PBE0-D3(BJ) predicts that gaseous In(SiH3)Cl2 has an In-Si bond distance, center to ligand of 2.555 Å, an In-Cl bond distance, center to ligand of 2.328 Å, an IAO net atomic charge on the central indium atom of 0.78 e and a QTAIM charge on the central In of 1.13 e.